RuPdGa2, (110)-oriented slab, ~9 Å thick, outermost Ga replaced by Al | r2SCAN meta-GGA | WF 4.86 eV
Ta5Fe [#123], (1 1 0) surface plane, 6.7 Å thin film | vdW-DF-cx | WF 4.25 eV
CoVS3 [#11], (1 0 0) surface plane, 17.5 Å thin film | DFT (PBEsol) | WF 5.61 eV
Zr2InN [R-3m], (11-20) surface, 9.8 Å film | DFT (PBEsol) | WF 3.40 eV
TiRh2Al [#139], (1 0 0) surface plane, 6.2 Å thin film | r2SCAN+rVV10 | WF 4.56 eV
LaTaSi3, (11-20)-oriented slab, thickness t ≈ 9 Å (ordered-cell indices), Ge substitution at the outermost Si sites | rev-vdW-DF2 | WF 4.37 eV
UPt [#63], (0 0 1) surface plane, 7.9 Å thin film | DFT (PBEsol) | WF 3.78 eV
SnPS3, Tl(Sn) center in a sheet, 25% Tl-doped | WC (remark: doubtful) | WF 5.46 eV
IrRh8 [#139], (0 0 1) surface plane, 5.7 Å thin film | mTASK | WF 4.33 eV
Zr3NbCu2 [#123], (1 1 0) surface plane, 9.3 Å thin film | DFT (PBEsol) | WF 3.97 eV
ordered Hf0.5Zr0.5Ag [#99], (1 1 0) surface plane, 9.7 Å thin film | WC | WF 3.90 eV
PtNi2Al3 [#164], (10-10) surface plane, 10.8 Å thin film | HSE06 hybrid DFT | WF 4.57 eV